First-principles data

Within r²SCAN+rVV10, a ferroelectric o-phase (Pca21) Hf0.5Zr0.5O2 (001) layer between two grounded Ti-terminated TiN (111) contacts (8 cation planes thick, ordered alloy, rock-salt TiN strained to fit the film, abrupt single-domain model, polarization counted from cubic fluorite, with 1/6 O added for each outermost cation at its top interface, polarized toward the top interface, at the interface that the polarization points away from) (remark: not checked against measurements) is found to have an areal density of contacts between oxygen in the film and titanium in the electrode of 22.7 per nm², a min. contact length (film O to electrode Ti) of 2.07 Å, a ⟨d⟩ of O(film)–Ti(electrode) contacts of 2.16 Å, an areal density of contacts between zirconium in the film and titanium in the electrode of 12.6 per nm², a min. contact length (film Zr to electrode Ti) of 2.90 Å and a ⟨d⟩ of Zr(film)–Ti(electrode) contacts of 3.41 Å.